First-principles data

oxygen-deficient Al-doped rutile TiO2 (2 Ti-site Al and 1 O vacancy in 8 f.u.), lowest arrangement found, (110) film clamped to the lattice of SnO2, space group P1 by r²SCAN+rVV10 (remark: not checked against measurements) => strain energy relative to the stress-free cell 284.8 meV per formula unit, mean in-plane stress (positive if tensile) 15.2 GPa, strain imposed on the film's plane through the basal lattice constant (positive if tensile) 4.71 %, strain imposed on the film's plane through lattice constant c (positive if tensile) 8.37 %
a free-standing (110) film of 8 cation layers cut from monoclinic (P21/c) HfO2, at -1.5% biaxial strain, bare by r²SCAN on r²SCAN+rVV10 geometries (remark: not checked against measurements) => surface energy (mean of both faces, relative to the equally strained crystal) 1.73 J/m2, energy relative to the bulk monoclinic (P21/c) phase without strain 522.7 meV per cation, energy of the equally strained crystal that it was cut from relative to the bulk monoclinic (P21/c) phase without strain 26.1 meV per cation, magnitude of the difference between its faces' vacuum levels 0.00 eV
fourth transition state in the aqueous cleavage of the Si-N bond of SiF3-NH2 (a cluster model of silicon nitride) by acid hydrolysis with H3O⁺, 3 further explicit waters, etchant at 1 mol/L, associative path; at this point: Si-N breaks and 3 H transfers by ωB97M-V/SMD//B3LYP-D4 => Si-N Wiberg bond order (bond to the leaving group) 0.08, intrinsic atomic orbital charge on the central Si 2.12 e, intrinsic atomic orbital charge on the leaving N -0.86 e
5-layer stack of BN in Ab Ca Bc Ca Ab stacking, sites lettered from the bottom, anions in capitals by DFT-LDA (remark: not checked against measurements) => theoretical band gap 4.06 eV
gaseous WMe6⁻, doublet, anion of: hexamethyltungsten by ωB97X-D3(BJ) => zero-point energy 5.807 eV
a-TiO2 with an OH site density of 4.1 sites/nm², reaction [C5H5N]H* + HfCl4 → [C5H5N]HfCl3* + HCl at a full inhibitor layer of pyridine (bound by pyridine + H* → C5H6N*; 1.4 per nm²), 1.46 nm² cell by r²SCAN+rVV10 (remark: not checked against measurements; one patch of a glass that a learned potential made; the reference layer relaxed to a lower form) => reaction energy (from the separated reactants to the separated products) -1.14 eV
gas-phase dissociative ionization e⁻ + TiCl2(NEtMe) → TiCl2 + NEtMe⁺ (rearranged) + 2 e⁻ by B2GP-PLYP-D3(BJ)//ωB97X-D3(BJ) (remark: not checked against measurements) => thermochemical threshold energy at 0 K 8.68 eV
gas-phase ion-pair formation e⁻ + Nb(NtBu)(NEt2)2 → Nb(NtBu)(NEt2)⁻ + NEt2⁺ (rearranged) + e⁻ by ωB97M-V//ωB97X-D3(BJ) (remark: not checked against measurements; a ground state's spin is unsure; spin-contaminated) => thermochemical threshold energy at 0 K 8.24 eV
W (space group Im-3m), B interstitial at the 1/2⟨111⟩ 71° mixed dislocation, Burgers vector 1/2⟨111⟩, line along ⟨111⟩, glide plane (110), one defect per 8.2 Å of line by DFT (PBEsol) => distance from B to its nearest atom (at the core) 2.16 Å, Löwdin charge of B (at the core) -0.86 e, distance of its best site from the core's centre 1.5 Å, excess Voronoi volume of its best site in the clean core 7.0 %
Sc-doped wurtzite AlN with Sc on 41.7% of cation sites, (0001) film at +3% biaxial strain, one quasi-random Al28Sc20N48 cell, uniform polarization reversal through the layered hexagonal structure by r2SCAN meta-GGA => spontaneous polarization (half the charge switched along c) 74.6 μC/cm²
Si dangling bond (backed by two N and one O) with added F near the interface of Si4O5N2 on Si(001), 1.9 Å into the amorphous Si4O5N2 from interface 1 by r2SCAN meta-GGA (remark: one site in one model; the site was built around H, so may be tight; a lower structure may be missing; not checked against measurements) => passivation reaction energy (negative if exothermic) exchanging atoms with F2 molecules (Fermi level at mid-gap of Si) -5.67 eV, passivation reaction energy (negative if exothermic) from HF, releasing 1/2 H2 (Fermi level at mid-gap of Si) -2.85 eV
wurtzite AlN with Y on 16.7% of the cation sites, (0001) film at -1% biaxial strain, one quasi-random Al40Y8N48 cell by DFT-LDA (remark: the same calculation in r2SCAN+rVV10 missed its lab check) => optical permittivity perpendicular to c 5.06, optical permittivity along c 5.23
bare AlN(10-10) surface, reacted H2S (split into SH (on Al) and H (on N)), coverage 1.08 per nm² by r²SCAN on r²SCAN+rVV10 geometries (remark: other products may be lower) => shift of the vacuum level by the adsorbate (relative to the adsorbate-free surface) 0.43 eV
O interstitial in a stack of monoclinic HfO2(010) between two Pt(111) electrodes, 1.9 Å from the electrode's outer plane at interface 2, 9.4×10¹³ per cm² by DFT (PBEsol) (remark: one site in one model; not checked against measurements) => formation energy at the electrode's Fermi level (against O2 molecules) -2.73 eV
gas-phase dissociation TiCpMe2 → TiMe2 + Cp by B2GP-PLYP-D3(BJ)//ωB97X-D3(BJ) (remark: not checked against measurements) => bond dissociation energy at 0 K 4.26 eV
CH2-bridged OSG (SiCOH) with CH2 at 25% of the bridging sites (modeled as Si32C16O48H32), one Cl2 molecule by rev-vdW-DF2 on r²SCAN+rVV10 geometries (remark: not checked against measurements; the glass is a bond-switching model; for the intact gas, which may also react with the glass; may be too low, as a cell with no path isn't counted; in some cells one of the path's saddles is unconfirmed, so the barrier may be too low) => barrier to permeation (highest point of the easiest path through the glass, relative to the free gas, median over 2 cells) 2.28 eV, barrier to diffusion (highest point of the easiest path through the glass, relative to the lowest site, median over 2 cells) 2.80 eV
GaAs, Bi atom occupying an As lattice site (Bi(As)), neutral, 1e20 defects/cm³ by r²SCAN + T-matrix and Boltzmann transport (remark: this method missed its lab check) => mean phonon-defect scattering rate from the force-constant change alone (0.5 THz) 0.0041 ns⁻¹, mean phonon-defect scattering rate from the force-constant change alone (1 THz) 0.087 ns⁻¹, mean phonon-defect scattering rate from the force-constant change alone (1.5 THz) 0.94 ns⁻¹, mean phonon-defect scattering rate from the force-constant change alone (2 THz) 22 ns⁻¹, mean phonon-defect scattering rate from the force-constant change alone (3 THz) 21 ns⁻¹, mean phonon-defect scattering rate from the force-constant change alone (4 THz) 0.63 ns⁻¹
InGaZnO4 (amorphous), In atom (bonded to 6 O; 3.67 Å from the defect) at an O vacancy (charge 0; the missing O was bonded to 1 In, 1 Ga and 2 Zn; nearest metals In at 1.7 Å, Zn at 1.9 Å, Zn at 2.1 Å, Ga at 2.6 Å and In at 3.3 Å) by r2SCAN meta-GGA (remark: such values missed their lab check, which had only other elements; a learned potential made the glass) => quadrupole coupling C_Q of ¹¹⁵In 211 MHz, field-gradient asymmetry η 0.51
cristobalite-like GeSe2 (space group I-42d), C on Se's site by r²SCAN+rVV10 with HSE06 band edges (remark: a further charge may be stable) => highest stable charge 0.00 e, lowest stable charge -2 e
interstitial O near the interface of amorphous SiO2 on amorphous InGaZnO4 (model 2), 1.1 Å into the amorphous InGaZnO4 from interface 2, bonded to 2 In + 1 Zn at charge +2, bonded to 2 In + 1 Zn at charge -2 by HSE06 hybrid DFT (remark: one site in one model; the defect moves or rebonds away from this site; not converged with the cell's size; this method missed its lab check) => effective correlation energy U (charge 0) 1.08 eV, effective correlation energy U (charge -1) -0.79 eV
Hf-substituted β-Ga2O3 (C2/m, Hf on Ga sites, Hf/(Hf+Ga) = 8.33 at.%, 3.2×10²¹ cm⁻³), periodic array of neutral dopants, site beside 6 O, at the undoped r2SCAN lattice, no spin-orbit coupling by HSE06 on r²SCAN geometries (remark: this method missed its lab check) => rise of the absorption edge (undoped host with as many electrons in rigid bands) 1.958 eV, optical effective mass (undoped host with as many electrons in rigid bands) 0.564 m_e, unscreened plasma energy (undoped host with as many electrons in rigid bands) 2.78 eV
polar Pca2₁ phase of HfO2 with 6.25 cat.% La and 6.25 cat.% Nb, stress-free, one quasi-random Hf28La2Nb2O64 cell, uniform polarization reversal with oxygen crossing the cation planes, through Pbcm by r²SCAN+rVV10 => mean travel of the anions relative to the cations 0.705 Å, effective charge of an anion over its travel -2.03 e
tetragonal GeO2, Nb atom occupying a Ge lattice site (Nb(Ge)), charge +1, atom: Ge with 6 O at 1.85 to 1.91 Å, 2.9 Å from the defect by PBEsol ΔSCF on r²SCAN geometries (remark: such values missed their lab check) => core-level Ge 2p binding-energy shift (relative to the perfect crystal) 0.38 eV
wurtzite AlN with Ca on 8.33% of the cation sites and Si on 8.33% of the cation sites, (0001) film at -1% biaxial strain, one quasi-random Al40Ca4Si4N48 cell, uniform polarization reversal through the layered hexagonal structure by r2SCAN meta-GGA (remark: not checked against measurements) => switching barrier 549.8 meV per formula unit, energy of the reversed state relative to the start, with the dopants left in place 1.6 meV per formula unit, spontaneous polarization (half the charge switched along c) 137.1 μC/cm²